Calculated properties

When WC (P-6m2) is measured, the formation enthalpy is -37.7 kJ/mol (298 K). We ran PBE on WC (tungsten carbide) (Cmcm, no. 63) (remark: doubtful: it includes the strain energy of another functional's geometry) and found that its E_form is 0.3 eV atom⁻¹. We ran PBE+rVV10L on HfTiV2O8 (P1, no. 1) (remark: doubtful: it includes the strain energy of another functional's geometry) and found that its E_form is -2.9 eV atom⁻¹. As measured, ZnSe (F-43m) has a formation enthalpy of -163 kJ/mol, or -0.846 eV/atom. We ran PBEsol on wurtzite zinc selenide (P63mc, no. 186) and found that its E_form is -0.7 eV atom⁻¹. We ran PET-MAD-S 1.6 (machine-learned potential) on Bi2Sb2Se3Te3 (Cm, no. 8) and found that its E_form is -0.3 eV atom⁻¹. When Ta2Nb3CN4 (I4/mmm, no. 139) is calculated with PBE (remark: doubtful: it includes the strain energy of another functional's geometry), the E_form is -1.0 eV atom⁻¹. We ran MACE-MPA-0 (machine-learned potential) on M'-lutetium tantalate (P2/c, no. 13) (remark: doubtful: it relaxed to a cell whose proportions differ from the given one's by over 8%) and found that its E_form is -3.5 eV atom⁻¹. When Ta3WO8 (C2/m, no. 12) is calculated with PBE, the E_form is -2.4 eV atom⁻¹. We ran PW91 on Co4Pd (Immm) (remark: doubtful: it includes the strain energy of another functional's geometry) and found that its E_form is 0.1 eV atom⁻¹. We ran RPBE on Pb2GeSiO8 (I-4, no. 82) (remark: doubtful: it includes the strain energy of another functional's geometry) and found that its E_form is -1.1 eV atom⁻¹. When SnGe4C (P3m1, no. 156) is calculated with optB88-vdW (remark: doubtful: it includes the strain energy of another functional's geometry), the E_form is 0.5 eV atom⁻¹. We ran PET-OMat-S+D3(BJ) (machine-learned potential) on a free-standing 2D crystal of Hf2Sn2S3Se5 (Cm, no. 8) (1L) and found that its E_form is -0.9 eV atom⁻¹. When a sheet of Sn3GeC4 is calculated with SCAN (remark: doubtful: it includes the strain energy of another functional's geometry), the E_form is 1.3 eV atom⁻¹. We ran PBEsol on Co2PdNiGe4 (Pm, no. 6) and found that its E_form is -0.4 eV atom⁻¹. We ran r2SCAN+rVV10 on ordered W0.5Mo0.5Te2 (Pmmn, no. 59) (remark: doubtful: it includes the strain energy of another functional's geometry) and found that its E_form is -0.2 eV atom⁻¹. When LiLaBi2 (P4/nmm, no. 129) is calculated with PBEsol, the E_form is -0.8 eV atom⁻¹. Experiment gives LaAl2 (Fd-3m) a formation enthalpy of -36.1 kcal/mol (298 K). We ran PBE on C15 lanthanum dialuminide (remark: doubtful: it includes the strain energy of another functional's geometry) and found that its E_form is -0.5 eV atom⁻¹.